Cu1 Mo6 Ti5 (#71) by GGA-PBEsol (remark: without LO-TO splitting) → highest zone-center phonon 292 cm⁻¹